Calculated properties

| crystal | case | functional | remark | result |
|---|---|---|---|---|
| isolated neutral Sb–Te atom pair | lowest electronic state found, relative to the separate atoms | scalar-relativistic MP2 | not checked against measurements | interaction energy at a separation of 0.9 Å 488.4 eV; interaction energy at a separation of 1 Å 310.2 eV; interaction energy at a separation of 1.1 Å 199.0 eV; interaction energy at a separation of 1.2 Å 130.0 eV; interaction energy at a separation of 1.3 Å 86.31 eV; interaction energy at a separation of 1.4 Å 57.81 eV |
| initially bare TiN(100), after adsorbing 16.8 H per nm² | reaction H(g) → H(surface), 0.71 nm² cell | rev-vdW-DF2//r²SCAN+rVV10 | not checked against measurements; a rebuilt layer, which a real surface needn't reach | integral reaction energy at this coverage, averaged from zero coverage -2.38 eV |